First-principles data

Q: What does HSE06+SOC give for In0.5625Ga0.4375As0.625P0.375/Al0.1875Ga0.8125As0.4375P0.5625 on GaAs(001)?
A: The electron barrier from the first layer into the second is 0.426 eV, the hole barrier from the first layer into the second is 0.269 eV, the calculated first layer's gap is 1.08 eV and the calculated second layer's gap is 1.78 eV.

Task: estimate the HSE06+SOC result for the Ge/Si0.21875Ge0.78125 heterojunction, strained to Ge (110).
Answer: electron barrier from the first layer into the second -0.0330 eV, hole barrier from the first layer into the second 0.149 eV, calculated first layer's gap 0.716 eV and calculated second layer's gap 0.832 eV

Task: estimate the HSE06+SOC result for the ZnSe/Hg0.25Cd0.125Mg0.625S heterojunction, strained to ZnSe (001).
Answer: electron barrier from the first layer into the second -0.458 eV, hole barrier from the first layer into the second 0.794 eV, calculated first layer's gap 2.32 eV and calculated second layer's gap 2.66 eV

Task: estimate the HSE06+SOC result for the GaAs0.875P0.125/AlAs0.0625P0.9375 heterojunction, strained to GaAs (001).
Answer: electron barrier from the first layer into the second -0.377 eV, hole barrier from the first layer into the second 0.847 eV, calculated first layer's gap 1.40 eV and calculated second layer's gap 1.87 eV

Q: What does HSE06+SOC give for the GaAs0.3125P0.6875/In0.375Al0.4375Ga0.1875As heterojunction, strained to GaAs (001)?
A: The electron barrier from the first layer into the second is -0.0931 eV, the hole barrier from the first layer into the second is -0.0809 eV, the calculated first layer's gap is 1.66 eV and the calculated second layer's gap is 1.48 eV.

Q: What does HSE06+SOC give for the MgSe/CdSe heterojunction, strained to MgSe (001)?
A: The electron barrier from the first layer into the second is -1.30 eV, the hole barrier from the first layer into the second is -0.901 eV, the calculated first layer's gap is 3.52 eV and the calculated second layer's gap is 1.33 eV.

Q: What does HSE06+SOC give for AlAs0.1875Sb0.8125/Al0.0625Ga0.9375As0.3125Sb0.6875 on GaSb(001)?
A: The electron barrier from the first layer into the second is -0.579 eV, the hole barrier from the first layer into the second is -0.457 eV, the calculated first layer's gap is 1.44 eV and the calculated second layer's gap is 0.405 eV.

Q: What does a dielectric-dependent hybrid+SOC give for β-AlIn0.25Ga0.75O3/β-Al0.75Ga1.25O3 on β-Ga2O3(−201)?
A: The electron barrier from the first layer into the second is -0.0738 eV, the calculated first layer's gap is 5.75 eV and the calculated second layer's gap is 5.73 eV.

Task: estimate the HSE06+SOC result for the In0.875Al0.125P/InAs0.8125P0.1875 heterojunction, strained to InP (110).
Answer: electron barrier from the first layer into the second -0.429 eV, hole barrier from the first layer into the second -0.567 eV, calculated first layer's gap 1.54 eV and calculated second layer's gap 0.541 eV

Q: What does a dielectric-dependent hybrid+SOC give for the β-Al1.5In0.25Ga0.25O3/β-Al0.75Ga1.25O3 heterojunction, strained to β-Al1.5In0.25Ga0.25O3 (−201)?
A: The electron barrier from the first layer into the second is -0.412 eV, the calculated first layer's gap is 6.36 eV and the calculated second layer's gap is 5.93 eV.

Task: estimate the HSE06+SOC result for the In0.25Al0.1875Ga0.5625As/In0.5625Al0.0625Ga0.375As0.75P0.25 heterojunction, strained to GaAs (001).
Answer: electron barrier from the first layer into the second -0.236 eV, hole barrier from the first layer into the second -0.0191 eV, calculated first layer's gap 1.26 eV and calculated second layer's gap 1.01 eV

Task: estimate the HSE06+SOC result for the GaAs/Al0.0625Ga0.9375As heterojunction, strained to GaAs (001).
Answer: electron barrier from the first layer into the second 0.0318 eV, hole barrier from the first layer into the second 0.0374 eV, calculated first layer's gap 1.30 eV and calculated second layer's gap 1.37 eV

Q: What does HSE06+SOC give for InAs/In0.8125Ga0.1875As on GaSb(001)?
A: The electron barrier from the first layer into the second is 0.0204 eV, the hole barrier from the first layer into the second is -0.0616 eV, the calculated first layer's gap is 0.263 eV and the calculated second layer's gap is 0.221 eV.

Task: estimate the HSE06+SOC result for In0.5Ga0.5P/In0.25Al0.75As0.5P0.5 on GaAs(001).
Answer: electron barrier from the first layer into the second -0.0378 eV, hole barrier from the first layer into the second 0.136 eV, calculated first layer's gap 1.94 eV and calculated second layer's gap 2.04 eV

Task: estimate the HSE06+SOC result for Al0.3125Ga0.6875As/GaAs0.625P0.375 on GaAs(001).
Answer: electron barrier from the first layer into the second -0.0411 eV, hole barrier from the first layer into the second -0.0713 eV, calculated first layer's gap 1.72 eV and calculated second layer's gap 1.61 eV

Task: estimate the HSE06+SOC result for Cd0.9375Mg0.0625S/Hg0.375Mg0.625S on Hg0.625Mg0.375S(001).
Answer: electron barrier from the first layer into the second 0.107 eV, hole barrier from the first layer into the second 0.0128 eV, calculated first layer's gap 2.22 eV and calculated second layer's gap 2.34 eV